{"formula": "Rb2CuVTe4", "sg": "Fddd", "xc": "r2SCAN+rVV10", "field gradient Vzz (Te) [×10²¹ V/m²]": -10.3, "field gradient's asymmetry (Te)": 0.70}